Simulation summary

Task: estimate the DFT (r2SCAN) result for a twin boundary on the (22-43) plane of WC-structure WC.
Answer: r_max of interstitial sites (site centre to nearest nucleus) 2.04 Å

Task: estimate the ωB97X-D3(BJ) result for the transition state of the gas-phase insertion BCl3 + SiF2 → BCl2SiClF2 (singlet path).
Answer: r_B–Cl (breaking bond) 1.79 Å, order of the breaking boron-chlorine bond from Mayer analysis 1.16, incipient B–Si bond distance 2.54 Å, BO_Mayer(B–Si) of the forming bond 0.36, incipient Si–Cl bond distance 2.88 Å and BO_Mayer(Si–Cl) of the forming bond 0.18